DFT results

1. hydroxylated α-cristobalite SiO2(101) (4.9 OH/nm², single silanols), etch step (*O)ZrF3 + HCl(g) → *OH + ZrClF3(g) (HCl breaking the last Zr-O back bond; once the site has reacted with 2 HF; Zr in place of the reacting Si atom; the site also has a dative bond to *OH), periodic slab with a lateral area of 1.63 nm²: transition-state theory on HSE06-D3(BJ)//r2SCAN+rVV10 with a ωB97M-V cluster correction (remark: r2SCAN+rVV10 missed its lab check on barriers; the products lie above the transition state) log10 of the rate of crossing the barrier in s⁻¹ (from the gas at 1 Torr, per free site, 25 °C) -1.1, log10 of the rate of crossing the barrier in s⁻¹ (from the gas at 1 Torr, per free site, 250 °C) 0.2, log10 of the rate of crossing the barrier in s⁻¹ (from the gas at 1 Torr, per free site, 600 °C) 1.0, log10 of the rate constant of crossing the barrier in s⁻¹ (from the adsorbed state, 25 °C) 4.4, log10 of the rate constant of crossing the barrier in s⁻¹ (from the adsorbed state, 250 °C) 7.7, log10 of the rate constant of crossing the barrier in s⁻¹ (from the adsorbed state, 600 °C) 9.5